Calculated properties

NbP (niobium phosphide) (space group I4₁md, tetragonal), free-standing 0.66 nm thick (112) film, [11-1] transport at 300 K, asymmetrically terminated film of 6 atomic planes, Nb-terminated top side decorated with ordered Cl adatoms at an areal density of 3.4 nm⁻²; r²SCAN (remark: not checked against measurements; magnetic here, unlike the bulk, perhaps spuriously; functionals differ widely on its moments); ballistic conductance per width: 1.71 G₀/nm; ballistic conductance per cross-sectional area: 0.202 ×10¹⁵ S/m²; ratio to the bulk's ballistic conductance per area: 5.70; ratio to the bulk's conductivity (at the same constant relaxation time): 3.16; share of the ballistic conductance in the majority spin channel: 63 %; ratio to the clean film's ballistic conductance (along the same crystal direction): 1.33
TaN (tantalum mononitride) (space group Fm-3m, cubic), free-standing 1.09 nm thick (110) film, 7-monolayer film, J ∥ [1-10], 300 K; r²SCAN (remark: not checked against measurements; magnetic here, unlike the bulk, perhaps spuriously); ballistic conductance per width: 8.61 G₀/nm; ballistic conductance per cross-sectional area: 0.613 ×10¹⁵ S/m²; ratio to the bulk's ballistic conductance per area: 0.372; ratio to the bulk's conductivity (at the same constant relaxation time): 0.181; share of the ballistic conductance in the majority spin channel: 50 %
ZrSi2 (space group Cmcm), free-standing 0.73 nm thick (001) film, 4 atomic layers, 300 K, current along [1-10]; PBEsol on rescaled r²SCAN geometries (remark: not checked against measurements); ballistic conductance per width: 4.53 G₀/nm; ballistic conductance per cross-sectional area: 0.482 ×10¹⁵ S/m²; ratio to the bulk's ballistic conductance per area: 2.00; ratio to the bulk's conductivity (at the same constant relaxation time): 2.30
TaC (space group Fm-3m), free-standing 0.39 nm thick (111) film, 3 atomic layers, both faces Ta-terminated, 300 K, current along [1-21]; PBEsol on rescaled r²SCAN geometries (remark: not checked against measurements); ballistic conductance per width: 5.79 G₀/nm; ballistic conductance per cross-sectional area: 1.17 ×10¹⁵ S/m²; ratio to the bulk's ballistic conductance per area: 1.05; ratio to the bulk's conductivity (at the same constant relaxation time): 0.420
Ta₂N (ditantalum nitride) (space group P-3m1, trigonal), free-standing 0.71 nm thick (10-10) film, [1-210] transport at 300 K, 8-atomic-layer slab with two Ta-terminated surfaces, each cleaved 0.89 Å above the underlying Ta layer; RPBE on rescaled r²SCAN geometries (remark: not checked against measurements; functionals differ widely on its moments); ballistic conductance per width: 7.27 G₀/nm; ballistic conductance per cross-sectional area: 0.786 ×10¹⁵ S/m²; ratio to the bulk's ballistic conductance per area: 1.16; ratio to the bulk's conductivity (at the same constant relaxation time): 0.598
Mo₃Si (trimolybdenum silicide) (space group Pm-3n, cubic), free-standing 1.12 nm thick (110) film, thickness 13 atomic layers, two Si-terminated surfaces, T = 300 K, I ∥ [1-10]; RPBE on rescaled r²SCAN geometries (remark: not checked against measurements); ballistic conductance per width (Fermi level shifted by -0.2 eV): 5.53 G₀/nm; ballistic conductance per width (Fermi level shifted by -0.1 eV): 5.73 G₀/nm; ballistic conductance per width (Fermi level shifted by +0.1 eV): 6.18 G₀/nm; ballistic conductance per width (Fermi level shifted by +0.2 eV): 6.88 G₀/nm
W (tungsten) (space group Im-3m, cubic), free-standing 1.12 nm thick (110) film, 5-atomic-layer slab, ordered F adsorption on the top side at a coverage of 7 × 10¹⁴ atoms/cm², conduction along [001] at 300 K; PBEsol on rescaled r²SCAN geometries (remark: not checked against measurements); ballistic conductance per width (Fermi level shifted by -0.2 eV): 14.1 G₀/nm; ballistic conductance per width (Fermi level shifted by -0.1 eV): 14.1 G₀/nm; ballistic conductance per width (Fermi level shifted by +0.1 eV): 15.6 G₀/nm; ballistic conductance per width (Fermi level shifted by +0.2 eV): 16.9 G₀/nm
Pt₂Si (diplatinum silicide) (space group I4/mmm, tetragonal), free-standing 0.61 nm thick (112) film, 3-monolayer film, J ∥ [1-10], 300 K; PBEsol on rescaled r²SCAN geometries (remark: not checked against measurements); ballistic conductance per width (Fermi level shifted by -0.2 eV): 2.53 G₀/nm; ballistic conductance per width (Fermi level shifted by -0.1 eV): 2.43 G₀/nm; ballistic conductance per width (Fermi level shifted by +0.1 eV): 2.75 G₀/nm; ballistic conductance per width (Fermi level shifted by +0.2 eV): 3.42 G₀/nm
Al₃Hf (space group I4/mmm, tetragonal), free-standing 1.88 nm thick (112) film, TiAl3-type structure, 8 atomic layers, 300 K, conduction along [11-1]; PBEsol on rescaled r²SCAN geometries (remark: not checked against measurements); ballistic conductance per width: 8.33 G₀/nm; ballistic conductance per cross-sectional area: 0.344 ×10¹⁵ S/m²; ratio to the bulk's ballistic conductance per area: 0.709; ratio to the bulk's conductivity (at the same constant relaxation time): 0.458
WSi₂ (tungsten disilicide) (space group I4/mmm, tetragonal), free-standing 4.09 nm thick (110) film, 18-monolayer film, J ∥ [1-10], 300 K; PBEsol on rescaled r²SCAN geometries (remark: not checked against measurements); ballistic conductance per width: 13.1 G₀/nm; ballistic conductance per cross-sectional area: 0.249 ×10¹⁵ S/m²; ratio to the bulk's ballistic conductance per area: 1.81; ratio to the bulk's conductivity (at the same constant relaxation time): 1.07
CoSi (cobalt monosilicide) (space group P2₁3, cubic), free-standing 0.76 nm thick (111) film, asymmetric 12-layer slab, Co-terminated top cut 0.71 Å above the underlying Si layer, ordered H adlayer of 3 atoms nm⁻² on top, 300 K, transport direction [1-21]; PBEsol on rescaled r²SCAN geometries (remark: not checked against measurements; functionals differ widely on its moments); ballistic conductance per width (Fermi level shifted by -0.2 eV): 2.97 G₀/nm; ballistic conductance per width (Fermi level shifted by -0.1 eV): 3.15 G₀/nm; ballistic conductance per width (Fermi level shifted by +0.1 eV): 2.21 G₀/nm; ballistic conductance per width (Fermi level shifted by +0.2 eV): 1.98 G₀/nm
RuSi (ruthenium monosilicide) (space group Pm-3m, cubic), free-standing 3.06 nm thick (100) film, thickness 21 atomic layers, two Si-terminated surfaces, T = 300 K, I ∥ [011]; PBEsol + non-self-consistent spin-orbit coupling on rescaled r²SCAN geometries (remark: not checked against measurements); ballistic conductance per width: 18.1 G₀/nm; ballistic conductance per cross-sectional area: 0.459 ×10¹⁵ S/m²; ratio to the bulk's ballistic conductance per area: 1.07; ratio to the bulk's conductivity (at the same constant relaxation time): 0.669